Within r2SCAN (our DFT code, relaxing), the Si-segregated Σ5(210) boundary in Cu (interstitial position 1) is found to have an average segregation energy per defect of -0.408 eV, an interfacial energy of the grain boundary of 0.546 J/m², an excess volume of 1.02 Å and an area-specific resistance of 0.5644 fΩ m². Within PET-MAD (a learned potential, unrelaxed), the B-doped a-Ti0.50Si0.50/Si contact (sample 9, dopant on Si site 4 in plane 4, with 4 Si neighbors) is found to have a segregation energy relative to the bulk of -0.149 eV. O2 on +2%-strained, adsorbate-free Au(111) was studied in BEEF-vdW (Quantum ESPRESSO), where its O2 dissociation energy barrier ΔE‡ equals 1.2 eV, its reaction energy for dissociative O2 adsorption equals -0.364 eV and its electron work function prior to the arrival of O2 equals 5.45 eV. Within PET-MAD (a learned potential), Si hopping along Si³⁺-O-Si⁴⁺ at a Si(110)/SiO2 interface, model D (across 7: Si-O-Si 127°) is found to have an energy change ΔE of the diffusion jump of -0.00427 eV and a migration barrier of 0.465 eV.